First-principles data

Crystal & Space group & Theory & ΔE$_{f}$ [eV per atom] & expt. \\
\hline
FeMn$_{3}$K$_{2}$Sb$_{4}$ & No. 67 & r2SCAN & -0.34 & - \\
Ti$_{4}$LuC$_{5}$ & No. 166 & r2SCAN & -0.79 & - \\
SnPtGd & No. 189 & PBE & -1.07 & - \\
Mg$_{2}$SrAs$_{2}$ & No. 139 & HSEsol & -0.98 & - \\
Fe2O3 & C2 & r2SCAN+U & -1.62 & Fe2O3 (R-3c): formation enthalpy = -824.25 kJ/mol (298.15 K) \\
BaSrO2 & P4/nmm & r2SCAN & -2.84 & - \\
ZnRb$_{3}$P$_{2}$H & No. 8 & r2SCAN & -0.41 & - \\
HfSiS3 & P21/m & r2SCAN+rVV10 & -1.19 & - \\
Tc4Al11 & P-1 & r2SCAN & -0.43 & - \\
LuMn5Bi6 & R-3m & r2SCAN & -0.15 & - \\
NaCs$_{2}$P & No. 194 & LAK & -0.35 & - \\
Cs2CuO2 & Immm & r2SCAN & -1.12 & - \\
Rh$_{4}$Mn$_{3}$Hf & No. 166 & r2SCAN & -0.66 & - \\
Mn$_{3}$LiO$_{2}$F$_{3}$ & No. 115 & r2SCAN+U & -2.48 & - \\
CdPbO$_{2}$F$_{2}$ & No. 43 & r2SCAN & -1.67 & - \\
PtRaO$_{3}$ & No. 12 & vdW-DF3-opt2 & -1.65 & - \\